Calculated properties

amorphous InGaZnO4, O atom (bonded to 3 In and 1 Ga at 1.96 to 2.28 Å), defect-free, quenched sample 4 by r2SCAN (remark: such values missed their lab check; a learned potential made the glass; the sign means little, as η is near 1) => ¹⁷O quadrupolar coupling constant C_Q -1.73 MHz, asymmetry parameter of the nuclear quadrupole interaction 0.91
a-In$_2$O$_3$, O atom (bonded to 4 In; 3.85 Å from the defect) at interstitial H (charge -1; as a hydroxyl; nearest metals In at 2.5 Å, In at 2.5 Å, In at 2.6 Å, In at 2.8 Å and In at 2.8 Å) by HSE06 on r2SCAN geometries (remark: such values missed their lab check; a learned potential made the glass; it may ionize in a larger cell; metals trap two of the electrons, and in HSE06 such forms are almost never as stable as charge +1; includes a lasting rearrangement of the glass) => ¹⁷O quadrupolar coupling constant C_Q 2.74 MHz
a-InGaO (In:Ga = 1:1), O atom (bonded to 2 In and 1 Ga at 1.80 to 2.18 Å), defect-free, quenched sample 2 by r2SCAN (remark: such values missed their lab check; a learned potential made the glass; the sign means little, as η is near 1) => ¹⁷O quadrupolar coupling constant C_Q 5.72 MHz, asymmetry parameter of the nuclear quadrupole interaction 0.90
amorphous In-Ga-Zn oxide (In:Ga:Zn = 2:1:1), O atom (bonded to 2 In and 1 Ga at 1.85 to 2.15 Å), defect-free, quenched sample 1 by LAK on r2SCAN geometries (remark: such values missed their lab check; a learned potential made the glass) => ¹⁷O quadrupolar coupling constant C_Q 4.06 MHz
amorphous In-Zn oxide (In:Zn = 1:1), O atom (bonded to 4 In; 3.33 Å from the defect) at interstitial H (charge +1; as a hydroxyl; nearest metals In at 2.6 Å, Zn at 2.6 Å, In at 2.7 Å, In at 2.9 Å and In at 3.0 Å) by r2SCAN (remark: such values missed their lab check; a learned potential made the glass; includes a lasting rearrangement of the glass) => ¹⁷O quadrupolar coupling constant C_Q -1.57 MHz, asymmetry parameter of the nuclear quadrupole interaction 0.74
amorphous In-Ga-Zn oxide (In:Ga:Zn = 4:1:1), O atom (bonded to 2 In and 1 Ga; 3.26 Å from the defect) at interstitial H (charge -1; as a hydroxyl; nearest metals In at 2.4 Å, Zn at 2.6 Å, In at 2.8 Å, In at 2.8 Å and In at 3.1 Å) by r2SCAN (remark: such values missed their lab check; a learned potential made the glass; metals trap two of the electrons, and in HSE06 such forms are almost never as stable as charge +1; includes a lasting rearrangement of the glass; the sign means little, as η is near 1) => ¹⁷O quadrupolar coupling constant C_Q 4.87 MHz, asymmetry parameter of the nuclear quadrupole interaction 0.90
amorphous Ga2O3, O atom (bonded to 3 Ga at 1.82 to 1.92 Å) (the lower in coupling of 2 such), defect-free, quenched sample 2 by r2SCAN (remark: such values missed their lab check; a learned potential made the glass) => ¹⁷O quadrupolar coupling constant C_Q 4.95 MHz, asymmetry parameter of the nuclear quadrupole interaction 0.70
a-InGaO (In:Ga = 1:2), O atom (bonded to 1 In and 2 Ga; 3.96 Å from the defect) at an O vacancy holding one H (charge -1; as H on metal; the missing O was bonded to 4 In; nearest metals In at 2.0 Å, In at 2.1 Å, In at 2.2 Å, In at 2.8 Å and Ga at 3.3 Å) by r2SCAN (remark: such values missed their lab check; a learned potential made the glass; metals trap two of the electrons, and in HSE06 such forms are almost never as stable as charge +1) => ¹⁷O quadrupolar coupling constant C_Q 5.91 MHz, asymmetry parameter of the nuclear quadrupole interaction 0.49
amorphous multicomponent oxide with In, Ga and Zn cations in a mole ratio of 2:2:1, O atom (bonded to 1 In, 2 Ga and 1 Zn at 1.88 to 2.55 Å), defect-free, quenched sample 7 by LAK on r2SCAN geometries (remark: such values missed their lab check; a learned potential made the glass) => ¹⁷O quadrupolar coupling constant C_Q 2.70 MHz
amorphous multicomponent oxide with In, Ga and Zn cations in a mole ratio of 1:3:6, O atom (bonded to 1 In, 1 Ga and 1 Zn at 1.83 to 2.09 Å) (the lower in coupling of 2 such), defect-free, quenched sample 4 by HSE06 on r2SCAN geometries (remark: such values missed their lab check; a learned potential made the glass) => ¹⁷O quadrupolar coupling constant C_Q 4.79 MHz
a-GaZnO (Ga:Zn = 1:5), O atom (bonded to 4 Zn at 1.92 to 2.15 Å), defect-free, quenched sample 1 by LAK on r2SCAN geometries (remark: such values missed their lab check; a learned potential made the glass) => ¹⁷O quadrupolar coupling constant C_Q 2.79 MHz
amorphous multicomponent oxide with In, Ga and Zn cations in a mole ratio of 1:2:1, O atom (bonded to 1 In, 2 Ga and 1 Zn at 1.95 to 2.16 Å), defect-free, quenched sample 3 by r2SCAN with semicore states (remark: such values missed their lab check; a learned potential made the glass) => ¹⁷O quadrupolar coupling constant C_Q 2.41 MHz
amorphous In-Ga-Zn oxide (In:Ga:Zn = 3:1:1), O atom (bonded to 3 In and 1 Zn; 3.89 Å from the defect) at interstitial H (charge -1; as H on metal; nearest metals In at 1.8 Å, In at 2.2 Å, Ga at 2.6 Å, In at 2.8 Å and In at 3.4 Å) by r2SCAN (remark: such values missed their lab check; a learned potential made the glass; usually not the lowest form at this charge; includes a lasting rearrangement of the glass) => ¹⁷O quadrupolar coupling constant C_Q 3.58 MHz, asymmetry parameter of the nuclear quadrupole interaction 0.63
amorphous multicomponent oxide with In, Ga and Zn cations in a mole ratio of 1:4:1, O atom (bonded to 2 Ga and 1 Zn; 2.93 Å from the defect) at an O vacancy holding one H (charge +1; as H on metal; the missing O was bonded to 3 Ga; nearest metals Ga at 1.8 Å, Ga at 2.3 Å, Ga at 2.8 Å, Ga at 3.0 Å and Ga at 3.1 Å) by r2SCAN (remark: such values missed their lab check; a learned potential made the glass) => ¹⁷O quadrupolar coupling constant C_Q 3.87 MHz, asymmetry parameter of the nuclear quadrupole interaction 0.85
amorphous multicomponent oxide with In, Ga and Zn cations in a mole ratio of 1:1:4, O atom (bonded to 2 In and 2 Zn; to 2 In and 1 Zn without the defect; 3.46 Å from the defect) at an O vacancy holding one H (charge -1; as H on metal; the missing O was bonded to 1 In, 1 Ga and 2 Zn; nearest metals Zn at 1.6 Å, In at 1.6 Å, Zn at 2.1 Å, Zn at 2.4 Å and Ga at 2.9 Å) by r2SCAN (remark: such values missed their lab check; a learned potential made the glass; it may ionize in a larger cell; metals trap two of the electrons, and in HSE06 such forms are almost never as stable as charge +1; the sign means little, as η is near 1) => ¹⁷O quadrupolar coupling constant C_Q 1.42 MHz, asymmetry parameter of the nuclear quadrupole interaction 0.95
amorphous multicomponent oxide with In, Ga and Zn cations in a mole ratio of 1:1:2, O atom (bonded to 1 Ga and 2 Zn; 3.43 Å from the defect) at an O vacancy (charge 0; the missing O was bonded to 2 In and 2 Zn; nearest metals Zn at 1.7 Å, In at 1.8 Å, In at 2.5 Å, Zn at 2.6 Å and Zn at 3.5 Å) by LAK on r2SCAN geometries (remark: such values missed their lab check; a learned potential made the glass) => ¹⁷O quadrupolar coupling constant C_Q 4.44 MHz